Calculated properties

At the PET-OMat-S (machine-learned potential) level, Sc2TaBC in C2 shows a vt (polycrystal) of 3.539 km s⁻¹ and a Debye characteristic temperature from elastic data of 467.5 K.
According to GGA-PBEsol, RaAg2SnS4 in I222 has a vt (polycrystal) of 1.618 km s⁻¹ and a Debye characteristic temperature from elastic data of 184.0 K.
At the MACE-MPA-0 (machine-learned potential) level, Ni7PdCu2Ag2 in P1 shows a vt (polycrystal) of 2.445 km s⁻¹ and a Debye characteristic temperature from elastic data of 350.6 K.
According to PET-OMat-S (machine-learned potential), TaNb3Cr8 in P-4m2 has a vt (polycrystal) of 2.713 km s⁻¹ and a Debye characteristic temperature from elastic data of 378.0 K.
According to PET-OMat-S (machine-learned potential), Cs2U2HfTiTe10 in P2/m has a vt (polycrystal) of 1.276 km s⁻¹ and a Debye characteristic temperature from elastic data of 127.4 K.
At the SevenNet-0 (machine-learned potential) level, Zr4AsSe2S3 in C2/m shows a vt (polycrystal) of 2.299 km s⁻¹ and a Debye characteristic temperature from elastic data of 270.5 K.
At the SevenNet-l3i5 (machine-learned potential) level, Na2AgAuPb2Se4 in P-1 shows a vt (polycrystal) of 1.100 km s⁻¹ and a Debye characteristic temperature from elastic data of 119.7 K.
According to PET-MAD-S 1.6 (machine-learned potential), ScAl2In3N6 in P31m has a vt (polycrystal) of 3.639 km s⁻¹ and a Debye characteristic temperature from elastic data of 508.5 K.
At the MACE-MPA-0 (machine-learned potential) level, Cs2CuAgO2 in Fmmm shows a vt (polycrystal) of 1.182 km s⁻¹ and a Debye characteristic temperature from elastic data of 132.4 K.
At the GGA-PBEsol level, Cs2YbBrCl3 in Immm shows a vt (polycrystal) of 1.464 km s⁻¹ and a Debye characteristic temperature from elastic data of 148.2 K.
At the MACE-MPA-0+D3(BJ) (machine-learned potential) level, Ca2Ti3PbO10 in P-1 shows a vt (polycrystal) of 3.109 km s⁻¹ and a Debye characteristic temperature from elastic data of 438.1 K.
According to PET-OMAD-S (machine-learned potential), Tl7InTe4 in P3m1 has a vt (polycrystal) of 1.112 km s⁻¹ and a Debye characteristic temperature from elastic data of 115.2 K.
According to GGA-PBEsol, NaHClBr in Cm has a vt (polycrystal) of 1.097 km s⁻¹ and a Debye characteristic temperature from elastic data of 126.2 K.
According to PET-MAD-S 1.6 (machine-learned potential), ZnCd4Se2S3 in C2 has a vt (polycrystal) of 1.890 km s⁻¹ and a Debye characteristic temperature from elastic data of 215.6 K.
At the PET-OMat-S (machine-learned potential) level, Sr4Pd8In3Ga in Fmm2 shows a vt (polycrystal) of 1.679 km s⁻¹ and a Debye characteristic temperature from elastic data of 193.6 K.
According to GGA-PBEsol, FeCo5Ga4 in P4/mmm has a vt (polycrystal) of 3.000 km s⁻¹ and a Debye characteristic temperature from elastic data of 444.6 K.
According to MACE-MPA-0 (machine-learned potential), Zr12O3N in P312 has a vt (polycrystal) of 2.921 km s⁻¹ and a Debye characteristic temperature from elastic data of 369.9 K.
According to GGA-PBEsol, MgHg3O2S2 in C2 has a vt (polycrystal) of 1.279 km s⁻¹ and a Debye characteristic temperature from elastic data of 159.6 K.
According to PET-OMAD-S (machine-learned potential), Ba3Pd3GaSi2Ge6 in Fmm2 has a vt (polycrystal) of 2.373 km s⁻¹ and a Debye characteristic temperature from elastic data of 286.1 K.
According to r2SCAN meta-GGA, Ni2AuZn in P4/mmm has a vt (polycrystal) of 2.349 km s⁻¹ and a Debye characteristic temperature from elastic data of 335.1 K.
According to r2SCAN meta-GGA, BaCa3Au2O4Cl2 in Pm has a vt (polycrystal) of 1.935 km s⁻¹ and a Debye characteristic temperature from elastic data of 236.5 K.
At the r2SCAN meta-GGA level, Mn4AlGa3Ge4 in I4mm shows a vt (polycrystal) of 2.969 km s⁻¹ and a Debye characteristic temperature from elastic data of 389.8 K.
According to PET-OMAD-S (machine-learned potential), Sr4Pd3Au5Sn2Ge6 in Fmm2 has a vt (polycrystal) of 1.605 km s⁻¹ and a Debye characteristic temperature from elastic data of 194.6 K.
According to MACE-MPA-0 (machine-learned potential), CsRb3Na2As2 in P3m1 has a vt (polycrystal) of 1.466 km s⁻¹ and a Debye characteristic temperature from elastic data of 143.1 K.